Hf<sub>3</sub>Rh<sub>2</sub>Al<sub>3</sub> in P-62m, neutral hafnium-on-rhodium antisite (Hf<sub>Rh</sub>), 24-atom cell, from the pure elements / r2SCAN+D3(BJ)+SOC (remark: doubtful: it includes the strain energy of another functional's geometry) / defect formation energy: 3.95 eV
LaYBi in P4/nmm / PET-MAD-S 1.6 (machine-learned potential) / lowest optical phonon at the zone centre (negative if imaginary): 52.92 cm⁻¹
stibnite antimony sulfide in Pnma, tantalum-for-antimony substitution (Ta<sub>Sb</sub>) (5-fold site), 1 in 16 / DFT-LDA (remark: doubtful: it includes the strain energy of another functional's geometry) / substitution energy: -0.07 eV
Cu3Au-type VIr<sub>3</sub>, silver-for-vanadium substitution (Ag<sub>V</sub>), 1 in 8 / r2SCAN+SOC / substitution energy: 3.44 eV
TiNi<sub>4</sub>Cu in F-43m, molybdenum-for-titanium substitution (Mo<sub>Ti</sub>), 1 in 4 / HSE06 hybrid DFT / substitution energy: 2.22 eV
SiSe2 in P-4m2, sheet, 1 layer / SCAN+rVV10 / cleavage energy: 0.23 J/m2
In<sub>4</sub>GeS<sub>3</sub> in I4/mmm, neutral indium vacancy defect (v<sub>In</sub>) (next to 2 Ge and 4 S), 32-atom cell, from the pure elements / DFT-LDA (remark: doubtful: it includes the strain energy of another functional's geometry) / defect formation energy: 1.33 eV
F6K2NaRh in Fm-3m, (110) surface plane, 5.9 Å thick film / PET-OMat-S+D3(BJ) (machine-learned potential) / surface energy: 0.61 J/m2